Task: estimate the r2SCAN result for an In atom (bonded to 5 O; to 6 O without the defect; 3.82 Å from the defect) at interstitial H (charge -1; as a hydroxyl; nearest metals Ga at 2.5 Å, In at 2.7 Å, Zn at 3.0 Å, In at 3.4 Å and In at 3.5 Å) in non-crystalline InGaZnO4 formed by cooling at 270 kelvin per picosecond (remark: not checked against measurements; a learned potential made the glass; it may ionize in a larger cell; metals trap two of the electrons, and in HSE06 such forms are almost never as stable as charge +1; without the cell's charged background, about 0.2 eV higher per unit of positive charge; with the core hole its sign may differ).
Answer: In 1s XPS binding energy shift (initial-state approximation) referenced to the mean of all In sites in the defect-free film 0.10 eV and In 1s BE shift (initial state only, same atom, defective minus pristine) 0.14 eV

Task: estimate the r2SCAN result for an In atom (with a share of the trapped electrons; neighbours O at 2.11, 2.20, 2.21 and 2.22 Å; nearest metal In at 3.11 Å; 1.69 Å from the defect) at an O vacancy (charge 0; the missing O was bonded to 3 In; nearest metals In at 1.7 Å, In at 2.0 Å, In at 2.6 Å, In at 3.8 Å and In at 3.8 Å) in amorphous In2O3 (remark: not checked against measurements; a learned potential made the glass; it may ionize in a larger cell; with the core hole its sign may differ).
Answer: In 1s XPS binding energy shift (initial-state approximation) referenced to the mean of all In sites in the defect-free film 0.37 eV and In 1s BE shift (initial state only, same atom, defective minus pristine) 0.66 eV

Task: estimate the r2SCAN result for an In atom (bonded to 5 O and 1 H; to 6 O without the defect; 1.84 Å from the defect) at an O vacancy holding one H (charge +1; as H on metal; the missing O was bonded to 2 In and 1 Zn; nearest metals In at 1.8 Å, Zn at 1.9 Å, In at 2.1 Å, In at 3.3 Å and Zn at 3.4 Å) in non-crystalline In–Ga–Zn oxide with [In]:[Ga]:[Zn] = 3:1:1 (remark: not checked against measurements; a learned potential made the glass; includes a lasting rearrangement of the glass; without the cell's charged background, about 0.2 eV higher per unit of positive charge; with the core hole its sign may differ).
Answer: In 1s XPS binding energy shift (initial-state approximation) referenced to the mean of all In sites in the defect-free film -0.25 eV and In 1s BE shift (initial state only, same atom, defective minus pristine) 0.28 eV

Q: What does r2SCAN give for an In atom (bonded to 6 O; 3.44 Å from the defect) at an O vacancy holding one H (charge -1; as H on metal; the missing O was bonded to 1 In, 1 Ga and 1 Zn; nearest metals In at 2.2 Å, In at 2.6 Å, Ga at 3.3 Å, Zn at 3.6 Å and Ga at 3.8 Å) in non-crystalline In–Ga–Zn oxide with [In]:[Ga]:[Zn] = 2:1:1 (remark: not checked against measurements; a learned potential made the glass; it may ionize in a larger cell; metals trap two of the electrons, and in HSE06 such forms are almost never as stable as charge +1; includes a lasting rearrangement of the glass; without the cell's charged background, about 0.2 eV higher per unit of positive charge; with the core hole its sign may differ)?
A: The In 1s XPS binding energy shift (initial-state approximation) referenced to the mean of all In sites in the defect-free film is -0.16 eV and the In 1s BE shift (initial state only, same atom, defective minus pristine) is 0.05 eV.